DFT results

1. MgCoRuO6 (magnesium cobalt ruthenium oxide) (P-31c): r2SCAN+U mean Bader basin volume (Mg) 4.8 Å³, mean Bader basin volume (Co) 6.8 Å³, mean Bader basin volume (Ru) 8.9 Å³, mean Bader basin volume (O) 11.8 Å³